formula  symmetry  system  functional  remark  result
BeZn3SSe3  Cm  -  PBEsol  -  reciprocal of the direction-averaged inverse hole effective mass 0.305 m_e
rock-salt InP  -  +2.4% [110] uniaxial strain, lateral dimensions fixed  HSE03  -  density of states within about 0.2 eV of the Fermi energy 0.469 states/eV per atom; ⟨v_F⟩ 7.691 10⁵ m/s
BaLaAl2O6  P4/mmm  -  MS2  -  density of states within about 0.2 eV of the Fermi energy 0.720 states/eV per atom
MnFe5CoGe  P2/m  (100) in-plane biaxial strain of +2%  r2SCAN  -  lattice parameter a 7.007 angstrom; unit cell dimension b 4.128 angstrom; c-axis lattice parameter 7.230 angstrom; density ρ 7.881 g cm⁻³; average distance from each atom to its closest neighbor 2.443 angstrom; shortest Mn–neighbor distance in the first coordination shell 2.437 angstrom
CdMgSTe  I-4m2  at 6 GPa  v2-sregTM  doubtful: the average over energy may be far from the value at the Fermi level itself, and can even change the other way  density of states within about 0.2 eV of the Fermi energy 0.054 states/eV per atom
CdMg3S3Te  R3m  -  N12  -  stiffness matrix element C13 34.73 GPa; stiffness matrix element C33 87.98 GPa; stiffness matrix element C44 16.03 GPa; Poisson's ratio (Voigt–Reuss–Hill average) 0.344; longitudinal wave speed c_L in a polycrystal 4.733 km/s; v_t (polycrystal) 2.309 km/s
Fe7Co2Al3  C2/m  -  HSE06  doubtful: it includes the strain energy of another functional's geometry  energy difference ΔE with respect to the Immm arrangement having 67% dissimilar-atom pairs -46.39 meV per atom
TaIr5  C2/m  -  PET-OMat-S (machine-learned potential)  -  VRH shear modulus G 179.0 GPa; Young's modulus (Voigt–Reuss–Hill average) 451.0 GPa; Poisson's ratio (Voigt–Reuss–Hill average) 0.260; longitudinal wave speed c_L in a polycrystal 5.113 km/s; v_t (polycrystal) 2.913 km/s; θ_D^el 391.0 K
CoAlF6  R-3  -  HSE06  -  magnetization M 0.50 Bohr magnetons per atom
NbMoCo  I4mm  -  r2SCAN  -  average volume per atom 14.5 Å³/atom
InB3N4  Amm2  (010) in-plane biaxial strain of +0.75%  PBEsol  -  computed lowest direct bandgap 0.864 eV
V2Ru4ZnSi  P4/nmm  +4.5% biaxial (100) strain at constant perpendicular cell length  r2SCAN  -  average distance from each atom to its closest neighbor 2.558 angstrom; shortest Zn–neighbor distance in the first coordination shell 2.652 angstrom; maximum distance from Zn to its first-shell neighbors 3.081 angstrom